DFT results

| formula | case | functional | remark | initial-state O 1s binding-energy shift (relative to its element's mean in the defect-free film) [eV] | initial-state O 1s binding-energy shift (relative to the same atom without the defect) [eV] |
|---|---|---|---|---|---|
| a-In–Ga–Zn–O with cation ratio In:Ga:Zn = 2:1:1 | O atom (bonded to 2 In, 1 Ga and 1 Zn; 3.98 Å from the defect) at interstitial H (charge -1; as a hydroxyl; nearest metals In at 2.5 Å, Zn at 2.6 Å, Ga at 2.6 Å, In at 2.6 Å and In at 3.0 Å) | r2SCAN | not checked against measurements; a learned potential made the glass; it may ionize in a larger cell; metals trap two of the electrons, and in HSE06 such forms are almost never as stable as charge +1; includes a lasting rearrangement of the glass; without the cell's charged background, about 0.2 eV higher per unit of positive charge; with the core hole its sign may differ | -0.03 | -0.09 |